Calculated properties

Q: What does DFT (r2SCAN) give for CaAc₂PtO₆ (space group No. 14)?
A: The mean Bader charge on calcium atoms is 1.53 e, the mean Bader charge on platinum atoms is 1.55 e, the mean Bader charge on actinium atoms is 2.27 e and the mean Bader charge on oxygen atoms is -1.27 e.

Task: estimate the r2SCAN+U+rVV10 result for Tl₂CdMnBr₆ (space group No. 148).
Answer: minimum manganese–bromine bond distance d_min 2.67 Å, minimum cadmium–bromine bond distance d_min 2.75 Å and minimum thallium–bromine bond distance d_min 3.28 Å

Task: estimate the DFT (r2SCAN) result for La2PdAu4Ga3 (space group P-4m2).
Answer: unscreened Drude plasma frequency ħω_p 4.56 eV, minimum Drude plasma frequency over polarization directions 3.33 eV, lowest bulk plasmon energy 11.37 eV, negative of the ratio of the real to the imaginary part of the permittivity at 633 nm 0.41, solar absorptivity of the opaque material 36 % and fraction of daylight transmitted by a 10-nm-thick film 32 %

Task: estimate the r2SCAN+rVV10 shifted to the HSE06 gap result for C₆H₂₀Cl₄N₄ (space group No. 12).
Answer: principal refractive index at 589 nm (axis inclined 20° to c) 1.66, 589 nm refractive index along an indicatrix axis inclined at 31° to a 1.70 and nb(589 nm) 1.78

Task: estimate the DFT (r2SCAN) result for ZrVCo2 (space group Pnma).
Answer: ΔEf -0.07 eV/atom

Task: estimate the DFT (r2SCAN) result for K2PtNpO6 (space group I4/mmm).
Answer: magnetic moment per atom 0.10 μB/atom

Q: What does DFT (r2SCAN) give for Ti₃CrRh₂ (space group No. 65)?
A: The real part of the dielectric constant at a wavelength of 633 nm is -2.9 and the absorptive part ε2 of the complex permittivity for 633 nm light is 38.

Task: estimate the r2SCAN+U result for CoPO₄ (space group No. 29).
Answer: electron density-of-states effective mass 5.1 mₑ, effective DOS Nc (T = 300 K) 2.9e+20 cm^-3, energy offset of the next same-spin conduction band 0.00 eV, E_CBM(opposite spin) − E_CBM 0.07 eV, effective mass of a hole (m*h) 20 mₑ and valence band DOS mass 16 mₑ

Q: What does r2SCAN+rVV10 give for TlCu2OsCl8 (space group P-1)?
A: The magnetic moment per atom is 0.00 μB/atom.

Q: What does DFT (r2SCAN) give for LaPt₂P₂ (space group No. 129)?
A: The mean atomic volume is 18.0 Å3/atom.

Q: What does r2SCAN+rVV10 give for Lu₅Au₂Te₂ (space group No. 64)?
A: The imaginary part of the interband dielectric function at 0.5 eV is 23, the imaginary part of the interband dielectric function at 0.75 eV is 19, the imaginary part of the interband dielectric function at 1 eV is 24, the imaginary part of the interband dielectric function at 1.25 eV is 26, the imaginary part of the interband dielectric function at 1.5 eV is 21 and the imaginary part of the interband dielectric function at 2 eV is 14.

Task: estimate the DFT (r2SCAN) result for ScHf₃Ir₁₂ (space group No. 123).
Answer: real part of the dielectric constant at a wavelength of 633 nm -0.33 and absorptive part ε2 of the complex permittivity for 633 nm light 24

Q: What does r2SCAN+rVV10 give for NbSeI₃ (space group No. 15)?
A: The EFG Vzz (Nb) is -11.8 ×10²¹ V/m², the ηQ(Nb) is 0.11, the absolute value of the nuclear quadrupole coupling constant of niobium is 91.1 MHz, the highest Nb NQR frequency is 15.2 MHz, the EFG Vzz (Se) is 39.2 ×10²¹ V/m² and the ηQ(Se) is 0.11.

Q: What does DFT (r2SCAN) give for LaCoRu (space group No. 74)?
A: The ρλ along the worst axis is 22.7 ×10⁻¹⁶ Ω m² and the current spin polarisation P is -23 %.

Task: estimate the DFT (r2SCAN) result for Hf₂FeB₂ (space group No. 127).
Answer: mean atomic volume 12.2 Å3/atom

Task: estimate the DFT (r2SCAN) result for Yb₇Co₄InGe₁₂ (space group No. 83).
Answer: EFG Vzz (Co) 2.83 ×10²¹ V/m², ηQ(Co) 0.04, absolute value of the nuclear quadrupole coupling constant of cobalt 28.7 MHz, highest Co NQR frequency 6.16 MHz, EFG Vzz (In) -8.91 ×10²¹ V/m² and ηQ(In) 0.00